the reaction Ir(MeCp)(cod)* → Ir(cyclo[CCH2CH2CHCHCH2CH2CH])(MeCp)* + H* on Ir(111) precovered with 1.2 (MeCp) per nm² (1.61 nm² cell, cod: 1,5-cyclooctadiene) was studied in RPBE//rev-vdW-DF2 (remark: the barrier may be too high, as the path starts above the reactants' lowest state; the reactant is unbound in this method, so this means little), where its ETS − EIS, with the adsorbed reactant as initial state equals 2.35 eV. cyclo[C(CH(CH3)2)CHCHC(CH3)(O)CHCH]_ad → cyclo[C(CH(CH3)2)CHCC(CH3)(O)CHCH]_ad + H_ad on the (10-15) surface of Ru was studied in rev-vdW-DF2 (remark: this method missed its lab check), where its ETS − EIS, with the adsorbed reactant as initial state equals 0.62 eV. CF2O* → CF2* + O* on Mo(110) was studied in RPBE//rev-vdW-DF2, where its ETS − EIS, with the adsorbed reactant as initial state equals 0.12 eV and its apparent activation energy relative to the gas-phase reactant equals -0.38 eV. Within r²SCAN+rVV10//rev-vdW-DF2, the dissociation of adsorbed Mo(CO)4 into adsorbed Mo(CO)3 and CO on Si-terminated hexagonal MoSi2(10-11) (remark: the same calculation in rev-vdW-DF2 missed its lab check) is found to have an ETS − EIS, with the adsorbed reactant as initial state of 0.47 eV. Within optB88-vdW//rev-vdW-DF2, CH3OH* dissociation to CH3* + OH* on NbSi2(10-12)-Si (remark: the same calculation in rev-vdW-DF2 missed its lab check; a structure isn't fully relaxed; a lower path, on which other bonds change too, may exist) is found to have an ETS − EIS, with the adsorbed reactant as initial state of 0.83 eV and an apparent activation energy relative to the gas-phase reactant of 0.20 eV. Within rev-vdW-DF2, the reaction AlH(Me-amd)* → Al(Me-amd)* + H* on Al/Ir-terminated IrAl(110) (Me-amd: N,N'-dimethylacetamidinate) (remark: this method missed its lab check; a bond is so stretched that an adsorbate may be little more than its pieces) is found to have an ETS − EIS, with the adsorbed reactant as initial state of 0.19 eV. Within optB88-vdW//rev-vdW-DF2, the reaction Ti(NH2)I* → Ti(NH)I* + H* on N/Ti-terminated TiN(100) (remark: the same calculation in rev-vdW-DF2 missed its lab check; the barrier may be too low, as DFT didn't follow the whole path) is found to have an ETS − EIS, with the adsorbed reactant as initial state of 0.81 eV. the reaction Al(dmap)I* → AlI* + dmap* on Al-terminated θ-CuAl2(001) (dmap: 1-dimethylamino-2-propoxide) was studied in rev-vdW-DF2 (remark: this method missed its lab check; DFT didn't follow the whole path), where its ETS − EIS, with the adsorbed reactant as initial state equals 1.19 eV. the loss of one H atom from adsorbed SiH3Cl to the Co/Si-terminated CoSi2(110) surface, leaving SiH2Cl* and H* was studied in r²SCAN+rVV10//rev-vdW-DF2 (remark: the same calculation in rev-vdW-DF2 missed its lab check; it probably has a faster way to split; the saddle is mainly another motion than the bond's breaking), where its ETS − EIS, with the adsorbed reactant as initial state equals 0.08 eV and its apparent activation energy relative to the gas-phase reactant equals -0.43 eV. Within r²SCAN+rVV10//rev-vdW-DF2, the reaction SiHBr* → SiH* + Br* on Si-terminated C49-TiSi2(021) (axes a < c < b) (remark: the same calculation in rev-vdW-DF2 missed its lab check) is found to have an ETS − EIS, with the adsorbed reactant as initial state of 0.25 eV. Within r²SCAN+rVV10//rev-vdW-DF2, the reaction Mo(C6H6)* → Mo(cyclo[CCHCHCHCHCH])* + H* on Mo/N-terminated β-Mo2N(001) (remark: the same calculation in rev-vdW-DF2 missed its lab check) is found to have an ETS − EIS, with the adsorbed reactant as initial state of 0.78 eV. Within optB88-vdW//rev-vdW-DF2, the reaction CCHCHCHCHO* → CCHCHCHCO* + H* on Rh(211) (remark: the same calculation in rev-vdW-DF2 missed its lab check) is found to have an ETS − EIS, with the adsorbed reactant as initial state of 0.64 eV. Within optB88-vdW//rev-vdW-DF2, the reaction Ru(Me-amd)2(CO)2* → Ru(CH3NC(CH3)NCH2)(Me-amd)(CO)2* + H* on Al-terminated RuAl(100) (Me-amd: N,N'-dimethylacetamidinate) (remark: the same calculation in rev-vdW-DF2 missed its lab check) is found to have an ETS − EIS, with the adsorbed reactant as initial state of 1.70 eV and an apparent activation energy relative to the gas-phase reactant of -0.73 eV. Within r²SCAN+rVV10//rev-vdW-DF2, the reaction SiH3N(CH3)2* → N(CH3)2* + SiH3* on Si-terminated IrSi(011) (axes b < a < c) (remark: the same calculation in rev-vdW-DF2 missed its lab check; a pose with a barely broken bond is lower; it probably has a faster way to split; only an estimate, as no saddle converged) is found to have an ETS − EIS, with the adsorbed reactant as initial state of 0.20 eV. Within r²SCAN+rVV10//rev-vdW-DF2, SiClF3(a) → SiF3(a) + Cl(a) on the Si-terminated (112) face of the tetragonal polymorph of WSi2 (remark: the same calculation in rev-vdW-DF2 missed its lab check) is found to have an ETS − EIS, with the adsorbed reactant as initial state of 0.59 eV and an apparent activation energy relative to the gas-phase reactant of 0.28 eV. Within RPBE//rev-vdW-DF2, F atom transfer from adsorbed SiF3CH3 to the Si-terminated NiSi2(111) surface, leaving SiF2CH3* (remark: the reactant is unbound in this method, so this means little) is found to have an ETS − EIS, with the adsorbed reactant as initial state of 1.48 eV. CHCHCHCHCH* → CHCHCHCCH* + H* on Cu(111) was studied in optB88-vdW//rev-vdW-DF2 (remark: the same calculation in rev-vdW-DF2 missed its lab check; the barrier may be too low, as DFT didn't follow the whole path), where its ETS − EIS, with the adsorbed reactant as initial state equals 1.32 eV.